{"formula": "Pt6Mg2B", "sg": "P4/mmm", "case": "neutral platinum interstitial, relative to the pure elements, supercell of 36 atoms", "xc": "r2SCAN meta-GGA", "defect formation energy [eV]": 2.07}
{"formula": "Rh4CaP3", "sg": "P4/mmm", "case": "neutral phosphorus-on-calcium antisite defect, relative to the pure elements, supercell of 32 atoms", "xc": "DFT (PBEsol)", "defect formation energy [eV]": 3.78}
{"formula": "Ga8P5As3", "sg": "R3m", "case": "neutral phosphorus vacancy (site 2 of 5), relative to the pure elements, supercell of 48 atoms", "xc": "HSE06 hybrid DFT", "remark": "doubtful: it includes the strain energy of another functional's geometry", "defect formation energy [eV]": 3.97}
{"formula": "ZnZr2N", "sg": "P63/mmc", "case": "neutral zirconium vacancy, relative to the pure elements, supercell of 32 atoms", "xc": "DFT (PBEsol)", "defect formation energy [eV]": 3.64}
{"formula": "SnY2C", "sg": "R-3m", "case": "neutral carbon vacancy, relative to the pure elements, supercell of 28 atoms", "xc": "HSE06 hybrid DFT", "remark": "doubtful: it includes the strain energy of another functional's geometry", "defect formation energy [eV]": 1.22}
{"formula": "BaRh2B2", "sg": "I4/mmm", "case": "neutral Ba vacancy, 25-atom cell, from the pure elements", "xc": "DFT (PBEsol)", "defect formation energy [eV]": 2.97}
{"formula": "AlAg4Sc5", "sg": "P4/mmm", "case": "neutral silver vacancy (14-fold site), relative to the pure elements, supercell of 40 atoms", "xc": "r2SCAN meta-GGA", "defect formation energy [eV]": 1.51}
{"formula": "ZnNi2Se4", "sg": "I41/amd", "case": "neutral Zn vacancy, 28-atom cell, from the pure elements", "xc": "r2SCAN meta-GGA", "defect formation energy [eV]": 1.13}
{"formula": "Cs4Au2AsBi", "sg": "Amm2", "case": "neutral As vacancy, 32-atom cell, from the pure elements", "xc": "AM05", "remark": "doubtful: it includes the strain energy of another functional's geometry", "defect formation energy [eV]": 2.65}
{"formula": "Fe2CuS3", "sg": "Pnma", "case": "neutral interstitial hydrogen atom, relative to the pure elements, supercell of 24 atoms", "xc": "r2SCAN meta-GGA", "remark": "doubtful: the cells may be in different spin or electronic states, so their differences needn't come from the stated change", "defect formation energy [eV]": -2.16}
{"formula": "GeSi3C3Sn", "sg": "Pm", "case": "neutral tin-on-germanium antisite defect, relative to the pure elements, supercell of 32 atoms", "xc": "DFT (PBEsol)", "defect formation energy [eV]": 1.65}
{"formula": "ZnPd2Pt9", "sg": "P4/mmm", "case": "neutral platinum vacancy (site 3 of 4), relative to the pure elements, supercell of 48 atoms", "xc": "BEEF-vdW", "remark": "doubtful: it includes the strain energy of another functional's geometry", "defect formation energy [eV]": 0.90}
{"formula": "SrW4O12", "sg": "Im-3m", "case": "neutral H interstitial, 34-atom cell, from the pure elements", "xc": "vdW-DF2", "remark": "doubtful: it includes the strain energy of another functional's geometry", "defect formation energy [eV]": 3.02}
{"formula": "Ni2Co4Ru", "sg": "I4mm", "case": "neutral cobalt vacancy (next to 4 Co, 4 Ni and 4 Ru), relative to the pure elements, supercell of 35 atoms", "xc": "DFT (PBEsol)", "defect formation energy [eV]": 1.90}
{"formula": "Ga4Se3Te3", "sg": "Cm", "case": "neutral selenium-on-tellurium antisite defect (site 2 of 3), relative to the pure elements, supercell of 30 atoms", "xc": "DFT-LDA", "remark": "doubtful: it includes the strain energy of another functional's geometry", "defect formation energy [eV]": -0.30}
{"formula": "Al2Ga3InAs6", "sg": "Pm", "case": "neutral arsenic vacancy (site 2 of 6), relative to the pure elements, supercell of 48 atoms", "xc": "LAK", "remark": "doubtful: it includes the strain energy of another functional's geometry", "defect formation energy [eV]": 4.41}
{"formula": "Ru2YbP2", "sg": "I4/mmm", "case": "neutral ruthenium-on-phosphorus antisite defect, relative to the pure elements, supercell of 25 atoms", "xc": "r2SCAN meta-GGA", "remark": "doubtful", "defect formation energy [eV]": 3.31}
{"formula": "In3Al3B2N8", "sg": "Cmm2", "case": "neutral Al vacancy (site 2 of 2), 32-atom cell, from the pure elements", "xc": "DFT (PBEsol)", "defect formation energy [eV]": 7.59}
{"formula": "Cu4La2CaSi4", "sg": "Immm", "case": "neutral copper vacancy (4-fold site), relative to the pure elements, supercell of 33 atoms", "xc": "DFT (PBEsol)", "defect formation energy [eV]": 1.50}
{"formula": "Zn3Cd3SeTe5", "sg": "P3m1", "case": "neutral tellurium-on-zinc antisite defect (next to 1 Se and 3 Te), relative to the pure elements, supercell of 36 atoms", "xc": "PET-OMat-S+D3(BJ) (machine-learned potential)", "defect formation energy [eV]": 2.34}
{"formula": "Cd6S2SeTe3", "sg": "P3m1", "case": "neutral tellurium-on-sulfur antisite defect (site 2 of 2), relative to the pure elements, supercell of 36 atoms", "xc": "r2SCAN+D3(BJ)", "defect formation energy [eV]": 0.45}
{"formula": "SnMo3Nb3Ge", "sg": "R3", "case": "neutral germanium-on-tin antisite defect, relative to the pure elements, supercell of 32 atoms", "xc": "HSE06 hybrid DFT", "remark": "doubtful: it includes the strain energy of another functional's geometry", "defect formation energy [eV]": -0.69}
{"formula": "TiAg2MgSe4", "sg": "I-4", "case": "neutral silver-on-titanium antisite defect, relative to the pure elements, supercell of 32 atoms", "xc": "r2SCAN meta-GGA", "defect formation energy [eV]": 5.14}
{"formula": "GaIn6ScN8", "sg": "C2/m", "case": "neutral scandium-on-indium antisite defect (site 3 of 3), relative to the pure elements, supercell of 32 atoms", "xc": "optB88-vdW", "remark": "doubtful: it includes the strain energy of another functional's geometry", "defect formation energy [eV]": -4.85}